DFT results

Q: What does HSE06 (partly with r2SCAN force constants) + T-matrix give for a copper substitutional on silicon (Cu_Si) in 4H-SiC (4H polytype, silicon h site, -2 charge state with 1 unpaired spin) (remark: not checked against measurements; the defect's scattering is probably a little low; a charged defect's resonance can depend on the cell's size; leaves out scattering by the defect's spin or reorientation; rough, as its electronic state depends on the k-points)?
A: The lowest resonance frequency in phonon scattering from the phase shifts, including broad resonances is 4.5 THz.